DFT results

formula & case & functional & remark & result \\
\hline
α-cristobalite SiO2(101) with 4.9 F per nm² & ligand transfer F* + Ga(NMe2)3 → NMe2* + GaF(NMe2)2, which hands NMe2 to a top Si atom (originally bonded to 3 O and 1 F), 1.63 nm² cell & r2SCAN+rVV10 & not checked against measurements & adsorption energy before reaction (negative if bound) -0.69 eV; reaction energy (from the separated reactants to the separated products) -0.04 eV; reaction energy (from the separated reactants to the adsorbed products, before desorption) -0.73 eV; desorption energy of the gaseous product 0.69 eV \\
β-Si3N4(0001) with 6.0 NH2 and 6.0 NH per nm² & etch step (*N)2(*NH)TiF + HF(g) → (*N)2TiF2···*NH2 (HF adding across the Ti-N back bond (to *NH); Ti in place of the reacting Si atom), 1.50 nm² cell & r2SCAN+rVV10 & not checked against measurements & adsorption energy before reaction (negative if bound) -0.75 eV; reaction energy (from the separated reactants to the product) -1.05 eV \\
Si(100)-2×1 covered by NH$_2$ and H (one each per dimer), same-side NH$_2$ arrangement along the dimer row & reaction N-H* + SiH2Cl2 → N-SiH2Cl* + HCl (first ligand exchange), 1.18 nm² surface cell & ωB97M-V//r2SCAN+rVV10 & not checked against measurements & adsorption energy before reaction (negative if bound) -0.48 eV \\
(2×1)-reconstructed Ge(100) surface with each dimer atom capped by a single H & etch step (*Ge)2(*GeH)GeH + N2O(g) → (*Ge)2GeH-O-*GeH + N2(g) (N2O inserting O into the Ge-Ge dimer bond), 1.28 nm² surface cell & rev-vdW-DF2//r2SCAN+rVV10 & not checked against measurements & adsorption energy before reaction (negative if bound) -0.14 eV; reaction energy (from the separated reactants to the separated products) -2.65 eV; reaction energy (from the separated reactants to the adsorbed products, before desorption) -2.75 eV; desorption energy of the gaseous product 0.10 eV \\